(101) surface of α-cristobalite SiO2 with a single-silanol density of 4.9 nm⁻², Si atom (in Cl2Si; bonded to 2 Cl, and to 2 O of the surface) of the adsorbed product of the step O-H* + O-SiCl3* → (O)2SiCl2* + HCl (earlier: SiCl4 binds at O-H and loses Cl as HCl), surface coverage 0.61 nm⁻² by r²SCAN+rVV10 (remark: the product may have lower forms) -> bond length Si-Cl 2.04 Å, shortest bond length Si-O (to the surface) 1.61 Å, longest bond length Si-O (to the surface) 1.62 Å, height above the adsorbate-free surface's top heavy atom 0.6 Å
hydroxylated monoclinic (-111) HfO2 with surface densities of 2.3 × 10¹⁴ cm⁻² terminal OH, 2.3 × 10¹⁴ cm⁻² bridging OH and 2.3 × 10¹⁴ cm⁻² H2O, Si atom (in Cl4Si2; bonded to Cl and Si, and to 2 O of the surface) of reacted Si2Cl6 (split into Cl4Si2 (on O) and 2 × Cl (on Hf)), surface coverage 0.76 nm⁻² by r²SCAN+rVV10 (remark: other products may be lower) -> bond length Si-Cl 2.07 Å, bond length Si-Si 2.37 Å, shortest bond length Si-O (to the surface) 1.66 Å, longest bond length Si-O (to the surface) 1.74 Å, height above the adsorbate-free surface's top heavy atom 0.4 Å